Simulation summary

1. free-standing Hf0.5Zr0.5O2 slab (parent phase: monoclinic P21/c, orientation: (-111), cation layers: 6), Hf and Zr in alternate planes, bare, doped with 1 La for Hf and 1 F for O per 44 Å² cell, dopants in the outermost cation layer: r2SCAN+rVV10 (remark: not checked against measurements) solution energy (taking up hexagonal La2O3 and HF and giving off monoclinic HfO2 and H2O) -2.421 eV per La, change on doping in the vacuum-level step (face near the dopants minus far face) -0.91 eV
2. unsupported 6-cation-layer HfO2 (101) slab cleaved from the tetragonal P42/nmc phase, indexed on a 3.6 × 3.6 × 5.2 Å cell, with 2 H2O taken up on each face, doped with 1 La for Hf and 1 interstitial H per 45 Å² cell, dopants in the second cation layer at the face with the lower vacuum level before doping: PBEsol on r2SCAN+rVV10 geometries (remark: not checked against measurements; the doped film is only metastable) solution energy (taking up hexagonal La2O3 and H2O and giving off monoclinic HfO2) -0.060 eV per La
3. free-standing wurtzite (P6_3mc) AlN(10-10) slab with 6 cation layers, 3×2 cell, bare, doped with 1 La for Al per 92 Å² cell, dopants in the second cation layer: r2SCAN+rVV10 (remark: not checked against measurements) solution energy (taking up rock-salt LaN and giving off wurtzite AlN) 2.187 eV per La, change on doping in the vacuum-level step (face near the dopants minus far face) -0.68 eV